Simulation summary

amorphous HfO2 with 6.7 OH per 100 Å² of surface, reaction O-H* + Hf(NO3)4 → O-Hf(NO3)3* + HNO3 at a full inhibitor layer of (dimethylamino)trimethylsilane (bound by SiMe3(NMe2) + H* → SiC3H9* + C2H7N; 2.5 per nm²), less one molecule per cell,, 1.19 nm² periodic slab model by optB88-vdW//r2SCAN+rVV10 (remark: not checked against measurements; one patch of a glass that a learned potential made) → reaction energy (from the separated reactants to the separated products) -1.40 eV